CoGeTeO6 in P-31c was studied in r2SCAN+U, where its per-axis rms displacement of Co atoms from equilibrium at 298 K equals 0.073 Å, its per-axis rms displacement of Ge atoms from equilibrium at 298 K equals 0.060 Å, its per-axis rms displacement of Te atoms from equilibrium at 298 K equals 0.055 Å and its per-axis rms displacement of O atoms from equilibrium at 298 K equals 0.071 Å.